Calculations on HfWO5 in I4mm with DFT (LDA) yield a computed minimum vertical band gap of 1.320 eV.

With WC, we obtain for rhombohedral germanium telluride a computed minimum vertical band gap of 0.571 eV.

With hybrid DFT (HSE06), we obtain for Li5AlN2Te in #123 a computed minimum vertical band gap of 1.318 eV.

With DFT (PBE), we obtain for Ge2Sc2STe4 in #8 a computed minimum vertical band gap of 0.609 eV.

With GW (G₀W₀@PBE), we obtain for ordered Cs3OBr0.5I0.5 in #123 a computed minimum vertical band gap of 1.095 eV.

With HSE03, we obtain for HgPbSSe in P3m1 a computed minimum vertical band gap of 1.088 eV.

Calculations on AuScBr4 in C2/m with PBE0 yield a computed minimum vertical band gap of 2.616 eV.

Calculations on AgCu3O2 in Cmce (+1% uniaxial strain along [100]) with DFT (PBEsol) yield a computed minimum vertical band gap of 0.471 eV.

With SCAN, we obtain for a 2D slab of SnPtTe4 (remark: doubtful: the gap is so narrow that the bands may be crossed or inverted) a computed minimum vertical band gap of 0.570 eV.

Calculations on ordered Sn1.5Ge0.5SiN4 in #6 (+3% biaxial strain in the (001) plane) with HSE06@PBE yield a computed minimum vertical band gap of 2.541 eV.

With PBE0, we obtain for 2H-aluminum phosphide a computed minimum vertical band gap of 3.946 eV. Measurements on AlP (zincblende, F-43m) find a smallest direct gap of 3.63 eV (at zone centre, extrapolated to 0 K).

Calculations on SnGe2Se3 in #8 (+1.6% biaxial strain in the (001) plane) with DFT (PBE) yield a computed minimum vertical band gap of 0.427 eV.

With HSE06@PBE, we obtain for ordered Ge0.5Si0.5O2 in #5 (at 12 GPa) a computed minimum vertical band gap of 6.192 eV.

With RPBE, we obtain for HfSi3C4 in #156 (at 10 GPa) a computed minimum vertical band gap of 1.314 eV.

Calculations on ordered Ge0.5Si0.5S2 in #82 with DFT (PBEsol) yield a computed minimum vertical band gap of 2.571 eV.

Calculations on ordered Ge0.1Si0.9 in #8 (+1% uniaxial strain along [010]) with HSE06@PBE yield a computed minimum vertical band gap of 1.535 eV.